Nb₅O₁₆Ru₃ [P1] | r²SCAN | net moment 0.04 μB per atom
CsSb₈Si₁₂Te₄Zr₁₂ [Fmmm] | r2SCAN+rVV10 | net moment 0.00 μB per atom
Cl₄F₂N₃Nb₄Ti₂ [C2/m] | r2SCAN+D4 | net moment 0.00 μB per atom
CuMnSe2 [I-42d] | r²SCAN | net moment 1.00 μB per atom